Computed values

1. intermetallic Rh3ZnGa2 [P4/mmm]: r2SCAN elastic constant C11 322 GPa, elastic constant C12 156 GPa, elastic constant C13 151 GPa, elastic constant C33 316 GPa, elastic constant C44 101 GPa, elastic constant C66 103 GPa
2. CuC10O2N2H8S2 [P-1]: r2SCAN+rVV10 elastic constant C11 16.7 GPa, elastic constant C12 8.7 GPa, elastic constant C13 12.1 GPa, elastic constant C22 30.6 GPa, elastic constant C23 10.1 GPa, elastic constant C33 23.6 GPa